DFT results

perovskite (CaTiO$_3$)_8 containing 2 Ca-site Na and 2 Ti-site Nb (one special quasirandom structure, stress-free, space group P1) was studied in r²SCAN+rVV10 (remark: not checked against measurements), where its average bond length d$_{av}$ of Na equals 2.512 Å, its minimum first-shell bond length R$_{min}$ of Na equals 2.308 Å, its effective number of neighbours coordinating sodium equals 7.1, its maximum deviation of sodium from its ideal crystallographic position equals 0.13 Å, its average bond length d$_{av}$ of Ca equals 2.461 Å and its minimum first-shell bond length R$_{min}$ of Ca equals 2.299 Å.